DFT results

[transition-state theory on rev-vdW-DF2//r²SCAN+rVV10] amorphous HfO2 with 6.7 OH/nm², reaction O-H* + HfCp2Cl2 → O-Hf(C5H5)Cl2* + CpH (HfCp2Cl2 = dichlorobis(cyclopentadienyl)hafnium), 1.19 nm² cell, gas at 10 Pa (remark: this method missed its lab check on sticking probabilities; one patch of a glass that a learned potential made; with estimated vibrations): log10 of the surface reaction rate constant relative to the adsorbed state, k in s⁻¹, T = 250 °C = 4.3
[ωB97M-V//r²SCAN+rVV10] surface-fluorinated monoclinic ZrO2(-111) (F coverage: 18.0 atoms/nm²), reaction Zr(CH3)3* + F* → Zr vacancy + ZrF(CH3)3(g) at a top Zr atom (originally bonded to already come out onto the surface, 6.4 Å from its site, and has 6 F), in a rebuilt form of the surface, 1.33 nm² cell (remark: not checked against measurements; the surface has many rebuilt forms, and lower ones may exist; the surface is metastable, as it has a lower form): energy cost of releasing the etch product from the surface into the gas phase = 2.13 eV